DFT results

When neutral Vac_In (site 1 of 8) in In8 N3 Sb5 [No. 8] (48-atom host supercell) is calculated with DFT-r2SCAN, the electronic density of states near the Fermi level (within about 0.4 eV) is 0.265 states/eV per atom.